First-principles data

DFT-PBEsol run on wurtz-stannite Cu2HgSiS4, substitutional Sn impurity at the S site (site 1 of 3), substituted fraction x = 1/16 finished: substitution energy = 2.26 eV
SCAN run on trigonal LaAgSeSO8 in P3m1 (remark: doubtful: it includes the strain energy of another functional's geometry) finished: energy relative to the composition-weighted average of LaAgS2O8 and LaAgSe2O8 in their P-3m1 forms = 7.202 meV per atom